{"compound": "Ta5Mn", "space_group": "Cmmm, #65", "system": "ε_biax = -3% in the (001) plane", "method": "SevenNet-l3i5 (machine-learned potential)", "strain energy [meV/atom]": 15.35, "mean in-plane stress σ∥ (positive = tensile) [GPa]": -4.523}
{"compound": "Ni3AlSn2", "space_group": "P4/mmm", "system": "at 2.5 GPa", "method": "LDA", "N(E) within ~0.2 eV of EF [states/eV per atom]": 0.346}